Simulation summary

(11-20)-oriented PtFeO2 surface in R-3m, No. 166, slab thickness = 5.6 Å by DFT-PBEsol -> computed VBM–CBM gap 0.00 eV
MgHgZnSe3 in P3m1, No. 156, thallium-on-mercury substitution, 1 of 4 replaced by r2SCAN+D3(BJ)-ATM -> substitutional energy 0.53 eV
HfTiVS4Te2 in Cm by rev-vdW-DF2 -> cell volume per atom 22.3 Å3/atom
NpN in Fm-3m, No. 225, hafnium-on-neptunium substitution, 1 of 16 replaced by HSE03 -> net spin magnetization integrated over the cell 51.09 μB, maximum atom-resolved spin moment 2.886 μB